With r²SCAN, we obtain for a free-standing 0.44 nm diameter [110] nanowire of Ru2Al3 [I4/mmm] (5 atoms per repeat, as Al3Ru2) a share of the bulk's bonds lost in the ideal cut (bonds of up to 3.18 Å) of 60 % and a share of undercoordinated atoms in the ideal cut of 100 %.
Calculations on the Li-Mg pair (Li_Ga–Mg_Ga) in α-gallium(III) nitride (most stable configuration of each charge state) with HSE (remark: not checked against measurements) yield a lowest principal value of the elastic dipole (positive if it expands the crystal) (charge -1, Fermi level at the valence band top) of 5.5 eV, a middle principal value of the elastic dipole (positive if it expands the crystal) (charge -1, Fermi level at the valence band top) of 8.1 eV and a highest principal value of the elastic dipole (positive if it expands the crystal) (charge -1, Fermi level at the valence band top) of 9.9 eV.
With HSE06 (partly with r2SCAN force constants) + T-matrix and Boltzmann transport, we obtain for Ni at an interstitial site (Ni_i) in beta-gallia [C2/m] (defect conc. 1E20/cm3, q = +2, 2 unpaired e⁻, excl. free-carrier scattering) (remark: the same calculation in r2SCAN missed its lab check on dopants that give free carriers; the defect's scattering is probably a little low; leaves out scattering by the defect's spin or reorientation) a mean phonon-defect scattering rate from the force-constant change alone (1.5 THz) of 5.8 ns⁻¹, a mean phonon-defect scattering rate from the force-constant change alone (2 THz) of 23 ns⁻¹, a mean phonon-defect scattering rate from the force-constant change alone (3 THz) of 130 ns⁻¹, a mean phonon-defect scattering rate from the force-constant change alone (4 THz) of 160 ns⁻¹ and a mean phonon-defect scattering rate from the force-constant change alone (6 THz) of 160 ns⁻¹.
Calculations on a Si atom (bonded to 1 H at 1.48 Å, 2 N at 1.73 to 1.75 Å and 1 Si at 2.41 Å; bonded to the added H; 0.2 Å into the amorphous Si3N4 from the interface) at interstitial H (charge -1; 0.8 Å into the Si from the interface) in a stack of Si3N4/Si(001) stack with HSE06 ΔSCF (remark: atoms' shifts narrowly missed their lab check; one small model of the interface; the frozen core made Si's shifts 12% too large in test molecules; includes this model's interface dipole) yield a core-level Si 2p binding-energy shift (relative to the mean line inside the Si without the defect) of 0.61 eV.
With GGA-PBEsol, we obtain for Ruddlesden-Popper Sr5Ti4O13 with 2 Pb for Sr in 2 formula units (lowest arrangement found, stress-free, space group P-1, the ideal Ruddlesden-Popper cell's axes a ≤ b, single domain at 0 K and fixed strain) (remark: the same calculation in r2SCAN+rVV10 missed its lab check; a very soft mode makes the permittivity uncertain along one axis; functionals disagree over twofold along one direction) a lowest principal static permittivity of 105, a middle principal static permittivity of 124 and a highest principal static permittivity of 770.
With HSE06 on r2SCAN+rVV10 geometries, we obtain for a vacuum-separated HfO2 (101) slab containing 8 cation planes and constructed from the non-centrosymmetric orthorhombic structure (space group Pca2_1) (spontaneous polarization along c, positive termination takes up 1 OH⁻ and negative termination 1 H⁺, both per 36 Å²) (remark: not checked against measurements; the bare film is only metastable) an energy change from the bare film (per pair of charges put on the faces, taking up H2O, negative if favorable) of -3.070 eV.
With r²SCAN, we obtain for an O atom (bonded to 1 In and 3 Ga; 2.41 Å from the defect) at interstitial H (charge -1; as a hydroxyl; nearest metals Ga at 2.5 Å, In at 2.7 Å, Ga at 2.7 Å, Ga at 2.9 Å and Ga at 2.9 Å) in amorphous indium-gallium oxide (1:5 In:Ga) (remark: not checked against measurements; a learned potential made the glass; metals trap two of the electrons, and in HSE06 such forms are almost never as stable as charge +1; without the cell's charged background, about 0.2 eV higher per unit of positive charge; with the core hole its sign may differ) an initial-state O 1s binding-energy shift (relative to its element's mean in the defect-free film) of 0.30 eV and an initial-state O 1s binding-energy shift (relative to the same atom without the defect) of -0.12 eV.
Calculations on GaAlAs2 in the P-4m2 structure with 6.25% substitution of Al by Cd (6.8×10²⁰ cm⁻³) (atomically ordered alloy, neutral dopants on a regular lattice, r2SCAN cell of the dopant-free crystal, SOC off) with HSE06 on r2SCAN geometries (remark: not checked against measurements) yield a dopant scattering potential for holes (rms matrix element times cell volume, between states 0.55 Å⁻¹ apart and 0.21 eV from the band edge) of 4 eV Å³.
With r²SCAN, we obtain for diffusion of Ni along the Σ11 (113)[1-10] symmetric tilt GB in fcc Rh (remark: this method missed its lab check) a migration barrier of the pair of substitutional Ni and a vacancy on Rh sites (along [1-10]) of 0.92 eV, a migration barrier of the pair of substitutional Ni and a vacancy on Rh sites (along [33-2]) of 1.57 eV, a migration barrier of the Ni interstitial or interstitialcy (along [1-10]) of 1.74 eV and a migration barrier of the Ni interstitial or interstitialcy (along [33-2]) of 1.74 eV.
Calculations on the reaction N2H4* → 2 NH2* on Ru(0001) precovered with 1.9 (MeCp) per nm² (1.59 nm² cell) with RPBE//rev-vdW-DF2 (remark: not checked against measurements) yield a reaction energy (each species adsorbed separately) of -1.60 eV.
Calculations on the HfCl3⁻ channel of dissociative electron attachment to gaseous HfCl3(hmds), with loss of neutral hmds (hmds: bis(trimethylsilyl)amido) with B2GP-PLYP-D3(BJ)//ωB97X-D3(BJ) (remark: not checked against measurements) yield a thermochemical threshold energy at 0 K of 3.97 eV.
With r²SCAN, we obtain for Pt at an interstitial site (Pt_i) in hafnon (hafnium orthosilicate) a distance from the Pt atom to its nearest neighbour, Si (charge -4) of 2.32 Å.
Calculations on 6L WSe2 with AbA/CaC/BcB/CaC/AbA/BcB stacking (stacking sequence read from the bottom up, capital letters denote anions) with optB86b-vdW (remark: not checked against measurements) yield a mean electrostatic potential at layer 2's atoms minus layer 1's (from the bottom) of 58.9 mV, a mean electrostatic potential at layer 3's atoms minus layer 2's (from the bottom) of 50.0 mV, a mean electrostatic potential at layer 4's atoms minus layer 3's (from the bottom) of -49.8 mV, a mean electrostatic potential at layer 5's atoms minus layer 4's (from the bottom) of -51.2 mV and a mean electrostatic potential at layer 6's atoms minus layer 5's (from the bottom) of -58.8 mV.
With HSE, we obtain for N on O's site near the interface of Al2O3 on GaN(0001) (1.1 Å into the amorphous Al2O3 from interface 1, the Ga face, (0001), of GaN against Al2O3, at a site bonded to 2 Al + 1 Ga) (remark: one site in one model; this method missed its lab check) an isotropic N-14 hyperfine coupling of the atom with the most spin (charge state 0) of 28.8 MHz.
With PW6B95-D3(BJ)//ωB97X-D3(BJ), we obtain for the product complex of the gas-phase ligand exchange Co(acac)2 + Si2H6 → CoH(acac) + CH3C(O)CHC(CH3)OSiH2SiH3 (quartet; acac: acetylacetonate) (remark: not checked against measurements) an enthalpy at 298 K relative to the separated reactants of 72.8 kJ/mol.
With ωB97M-V/SMD//B3LYP-D4, we obtain for Ga–N bond cleavage in Ga(OH)F(H2O)-NHGa(OH)2(H2O) (a cluster model of GaN) by OH⁻ in aqueous solution (hydrolytic pathway, 1 M etchant, 3 added explicit waters) (remark: this method missed its lab check; includes the metal's uptake of water; the metal may hold too few waters; forms with a further bridge, which can be much lower, were left out) a Gibbs energy of the reactant complex relative to the separated reactants (25 °C) of -50.7 kJ/mol, a Gibbs energy of the transition state relative to the separated reactants (Ga-N breaks, 25 °C) of 3.7 kJ/mol and a Gibbs energy of the product complex relative to the separated reactants (25 °C) of -60.2 kJ/mol.